Simulation summary

Compound & Symmetry & Theory & Remark & Energy of mixing from GeSi2O6 and GeHf2O6 in the C222 structure [meV/atom] \\
\hline
GeHfSiO6 & P2 & DFT (PBE) & doubtful: it includes the strain energy of another functional's geometry & -2.731 \\